Task: estimate the GGA-PBEsol result for Ca2Pt3Au3Al4 (Cmmm, no. 65) (remark: doubtful: the cell and its end members may not have kept one structure).
Answer: mixing enthalpy with respect to P6/mmm CaPt3Al2 and P6/mmm CaAu3Al2 21.97 meV per atom